Simulation summary

compound  symmetry  system  theory  calculated VBM–CBM gap [eV]  measured
Lu-Y-In compound LuYIn2  Fm-3m, cubic  -  LDA (VWN)  0.0  -
Ni3PSn2Cl  R3m, rhombohedral  -2% uniaxial deformation along [11-20]  vdW-DF-C09  0.0  -
Pt3SSe5  P3m1, trigonal  -  r2SCAN+rVV10  0.0  -
lead hafnium tungsten sulfide PbHf2W2S6  P4/mmm, tetragonal  -  PBEsol  0.0  -
sodium lithium copper oxide NaLi2CuO2  I4mm, tetragonal  biaxial ε∥ = +3%, (001) plane  PBE  2.4  -
platinum nickel silicide Pt3NiSi4  Cmc21, orthorhombic  -  PBEsol  0.0  -
Al5As2Sb3  I-4m2  +1.5% biaxial strain in the (001) plane  mBJ  1.4  -
Hg3S2Se  P3m1, trigonal  P = 6 GPa  PBE0  0.5  -
Sr2PbMgNb2O9  P-3m1, trigonal  P = 10 GPa  PBE  3.0  -
cotunnite HfO2  -  P = 1.5 GPa  revPBE  3.4  HfO2 (phase not stated): band gap = 5.6 eV (approximate, gate dielectric)
titanium vanadium silicide TiVSi4  F222, orthorhombic  lattice parameters set to TiNbSi4 values  LDA (VWN)  0.0  -
sodium silver oxide NaAgO  I4/mmm, tetragonal  relaxed from I-4m2  r2SCAN  1.6  -